DFT results

When a near-interface O vacancy in SiO2/Si3N4 (layer: amorphous Si3N4, distance from interface 1: 0.2 Å, bonded atoms: 2 Si) is calculated with HISS (remark: one site in one model; one charge is only metastable; the glass itself may hold the carrier; the defect moves or rebonds away from this site; the same calculation in HSE06 missed its lab check), the defect level (+1/0) above EV of a-Si3N4 is -0.49 eV.